We ran r2SCAN+rVV10 on the (11-20) surface of MgZnO2 (space group P3m1) (8.2 Å film) (remark: doubtful: it includes the strain energy of another functional's geometry) and found that its specific surface energy is 1.43 J/m^2.

When a Ru$_{2}$CoNi(110) slab (space group Pmmm) (8.4-Å-thick slab) is calculated with DFT-r2SCAN (remark: doubtful: it includes the strain energy of another functional's geometry), the specific surface energy is 2.26 J/m^2.

We ran DFT-PBEsol on a hexagonal gadolinium oxide(0001) slab (5.8-Å-thick slab) and found that its specific surface energy is 0.87 J/m^2.

We ran DFT-r2SCAN on the (11-20) facet of MgGeN$_{2}$ (magnesium germanium nitride) (space group P3m1) (9.6-Å-thick slab) (remark: doubtful: it includes the strain energy of another functional's geometry) and found that its specific surface energy is 1.26 J/m^2.

We ran r2SCAN+SOC on a RuPdZnPb(110) slab (space group P4mm) (9.1-Å-thick slab) (remark: doubtful: it includes the strain energy of another functional's geometry) and found that its specific surface energy is 0.83 J/m^2.

We ran PBE+D3(BJ) on the (010) facet of RbAlO$_{2}$ (rubidium aluminate) (space group Pna2$_{1}$) (4.0-Å-thick slab) and found that its specific surface energy is 1.39 J/m^2.

When a SnSi$_{2}$N$_{4}$(010) slab (space group P2$_{1}$/m) (7.6-Å-thick slab) is calculated with rSCAN (remark: doubtful: it includes the strain energy of another functional's geometry), the specific surface energy is 2.15 J/m^2.

We ran DFT-r2SCAN on a Ga$_{4}$AlAs$_{5}$(11-20) slab (space group Cm) (4.0-Å-thick slab) and found that its specific surface energy is 0.59 J/m^2.

We ran DFT (LDA) on a PdNi$_{3}$(110) slab (space group Pmmm) (4.1-Å-thick slab) (remark: doubtful: it includes the strain energy of another functional's geometry) and found that its specific surface energy is 2.44 J/m^2.

We ran DFT-PBE on a PdCuSn$_{2}$(010) slab (space group Pnnm) (10.6-Å-thick slab) and found that its specific surface energy is 0.80 J/m^2.

We ran DFT-PBE on a W$_{2}$MoSi$_{6}$(100) slab (space group C2/m) (3.9-Å-thick slab) and found that its specific surface energy is 2.34 J/m^2.

We ran rigid-ion Morse (force field) on the (001) facet of MgSiO$_{3}$ (magnesium metasilicate) (space group C2/m) (22.2-Å-thick slab) and found that its specific surface energy is 1.59 J/m^2.

We ran vdW-DF-cx on a hexagonal tantalum disilicide(0001) slab (8.8-Å-thick slab) (remark: doubtful: it includes the strain energy of another functional's geometry) and found that its specific surface energy is 2.75 J/m^2.

We ran vdW-DF on a GaAlN$_{2}$(11-20) slab (space group P3m1) (7.9-Å-thick slab) (remark: doubtful: it includes the strain energy of another functional's geometry) and found that its specific surface energy is 2.13 J/m^2.

When the (010) facet of HfSiO$_{4}$ (hafnium silicate) (space group Cmmm) (9.8-Å-thick slab) is calculated with PET-OMat-S+D3(BJ) (machine-learned potential), the specific surface energy is 1.78 J/m^2.

We ran rigid-ion Morse (force field) on a GeZrO$_{4}$(010) slab (space group Cmmm) (6.7-Å-thick slab) and found that its specific surface energy is 2.03 J/m^2.

When a HfZrC(100) slab (space group Pmn2$_{1}$) (6.6-Å-thick slab) is calculated with PET-OMat-S (machine-learned potential), the specific surface energy is 2.27 J/m^2.

We ran DFT-PBE on an InGaS$_{3}$(010) slab (space group Cm) (3.8-Å-thick slab) and found that its specific surface energy is 0.28 J/m^2.

When the (001) surface of pyrite-type PtP2 (space group Pa-3) (8.5 Å film) is calculated with DFT-PBEsol, the specific surface energy is 1.70 J/m^2.

When the (100) facet of ThGe$_{2}$ (thorium digermanide) (space group Cmmm) (8.0-Å-thick slab) is calculated with SevenNet-l3i5 (machine-learned potential), the specific surface energy is 0.87 J/m^2.

When the (001) surface of fcc Ir (space group Fm-3m) (7.7 Å film) is calculated with PET-MAD-S 1.6 (machine-learned potential), the specific surface energy is 3.03 J/m^2.

We ran EAM (force field) on the (111) surface of L12 Fe3Ni (space group Pm-3m) (8.0 Å film) and found that its specific surface energy is 1.40 J/m^2.

When the (010) facet of Si$_{2}$C (disilicon carbide) (space group C222$_{1}$) (3.7-Å-thick slab) is calculated with PET-OMAD-S (machine-learned potential), the specific surface energy is 1.05 J/m^2.

We ran EAM (force field) on the (111) surface of α-AuTi3 (space group Pm-3m) (13.9 Å film) and found that its specific surface energy is 1.12 J/m^2.